First-principles data

When an O atom (bonded to 2 Ga and 1 Zn; 3.63 Å from the defect) at an O vacancy (charge +2; the missing O was bonded to 1 In and 2 Zn; nearest metals Zn at 2.2 Å, In at 2.4 Å, Zn at 3.0 Å, Ga at 3.1 Å and Ga at 3.2 Å) in low-density non-crystalline InGaZnO4 (mass density 5.24 g/cm³) is calculated with DFT-r2SCAN (remark: not checked against measurements; a learned potential made the glass; without the cell's charged background, about 0.2 eV higher per unit of positive charge; with the core hole its sign may differ), the initial-state oxygen 1s core-electron binding energy minus its mean value in the film without defects is 1.10 eV and the initial-state chemical shift of the O 1s XPS binding energy from the same atom's defect-free value is 0.66 eV.